Computed values

AgSn3Te4 in Pm-3m by r2SCAN+rVV10 → density 6.85 g/cm³, energy above the lowest-energy combination of other phases 41 meV atom⁻¹, atomisation energy per atom 3.15 eV per atom, total density of states (TDOS) at EF 0.41 per eV per atom
Cs2Sm4O7 in R32 by r2SCAN → density 4.56 g/cm³, energy above the lowest-energy combination of other phases 267 meV atom⁻¹
hexagonal La2O2S by r2SCAN → density 5.72 g/cm³, atomisation energy per atom 6.76 eV per atom [lab value: density 5.81 g/cm³ (hexagonal)]
Al6 Ga7 U4 in Im-3m by PBE → density 8.20 g/cm³, atomisation energy per atom 3.95 eV per atom, total density of states (TDOS) at EF 0.91 per eV per atom
Cs2 Ir1 Na2 O4 in C2/m by r2SCAN → density 5.73 g/cm³, atomisation energy per atom 3.84 eV per atom
Ag1 La1 Mg1 in P-62m by PBE → density 5.66 g/cm³, energy above the lowest-energy combination of other phases -35 meV atom⁻¹, atomisation energy per atom 3.03 eV per atom, total density of states (TDOS) at EF 1.10 per eV per atom
Br6 Mo1 Sc1 in Pmma by r2SCAN+U → density 3.86 g/cm³, energy above the lowest-energy combination of other phases 28 meV atom⁻¹
B2 Ni3 O6 in Pnnm by r2SCAN → density 4.90 g/cm³, energy above the lowest-energy combination of other phases -8 meV atom⁻¹, atomisation energy per atom 5.76 eV per atom
Ba6 O17 V2 W2 in R-3m by r2SCAN → density 6.41 g/cm³, energy above the lowest-energy combination of other phases 1 meV atom⁻¹, atomisation energy per atom 6.19 eV per atom
O6 Pb3 W1 in R3 by vdW-DF-cx → density 9.68 g/cm³, energy above the lowest-energy combination of other phases 41 meV atom⁻¹
Cd1 F7 Hf1 Rb1 in Cmcm by r2SCAN → density 5.28 g/cm³, energy above the lowest-energy combination of other phases -4 meV atom⁻¹, atomisation energy per atom 4.89 eV per atom
ThTc2Ru2B4 in P42 by PBEsol → density 9.90 g/cm³, total density of states (TDOS) at EF 0.81 per eV per atom
Cs6 Pd2 Pt1 in P-62m by PBE → density 5.00 g/cm³, energy above the lowest-energy combination of other phases 48 meV atom⁻¹, atomisation energy per atom 1.88 eV per atom
KBePO4 in Pna21 by r2SCAN → density 2.72 g/cm³, energy above the lowest-energy combination of other phases -86 meV atom⁻¹, atomisation energy per atom 5.46 eV per atom
MgCo6Ge6 in P6/mmm by r2SCAN → density 8.13 g/cm³, energy above the lowest-energy combination of other phases 50 meV atom⁻¹, atomisation energy per atom 4.18 eV per atom, total density of states (TDOS) at EF 0.33 per eV per atom
F5 Ni1 Rb2 in P4/mmm by r2SCAN+U → density 3.75 g/cm³
Au1 Cs2 F6 In1 in Fm-3m by r2SCAN → density 6.04 g/cm³, energy above the lowest-energy combination of other phases 137 meV atom⁻¹, atomisation energy per atom 3.68 eV per atom
Ac1 Li1 Sb2 in P4/nmm by r2SCAN → density 6.86 g/cm³, energy above the lowest-energy combination of other phases -32 meV atom⁻¹, atomisation energy per atom 3.60 eV per atom, total density of states (TDOS) at EF 0.18 per eV per atom
Cr1 F6 Mn1 Na1 in R-3 by PBE → density 3.31 g/cm³, energy above the lowest-energy combination of other phases 24 meV atom⁻¹, atomisation energy per atom 4.38 eV per atom [lab value: Cr1 F6 Mn1 Na1 (P321): density 3.52 g/cm³ (single crystal)]
Cs4Ag3F12 in Im-3 by PBE → density 4.46 g/cm³, energy above the lowest-energy combination of other phases -19 meV atom⁻¹, atomisation energy per atom 3.19 eV per atom, total density of states (TDOS) at EF 0.50 per eV per atom
Co1 Li2 O4 Zr1 in I-4m2 by r2SCAN+U → density 4.84 g/cm³, energy above the lowest-energy combination of other phases 11 meV atom⁻¹
Ba1 O3 Th1 in Imma by r2SCAN → density 7.56 g/cm³, energy above the lowest-energy combination of other phases 16 meV atom⁻¹, atomisation energy per atom 6.92 eV per atom [lab value: Ba1 O3 Th1 (perovskite type): density 7.68 g/cm³ (X-ray cell volume)]
CeTi2Te6 in R-3 by r2SCAN → density 5.72 g/cm³, energy above the lowest-energy combination of other phases 116 meV atom⁻¹, atomisation energy per atom 3.94 eV per atom
Ba2InSbSe5 in Cmc21 by r2SCAN+rVV10 → density 5.59 g/cm³, energy above the lowest-energy combination of other phases -11 meV atom⁻¹, atomisation energy per atom 4.00 eV per atom [lab value: Ba2InSbSe5 (orthorhombic): density 5.65 g/cm³ (153 K, calculated from X-ray cell)]